* PbS$_2$ (space group Pnnm): HSE06 hybrid DFT median energy of optical transitions 4.902 eV
* SrMgPF (space group P4/nmm): WC median energy of optical transitions 4.604 eV
* Mg$_3$ZnSe$_2$S$_2$ (space group Pm), 2:2 superlattice: HSE06 hybrid DFT median energy of optical transitions 7.595 eV
* Mg$_4$ZnHgAs$_4$ (space group P3m1), 1:1 superlattice: WC median energy of optical transitions 2.772 eV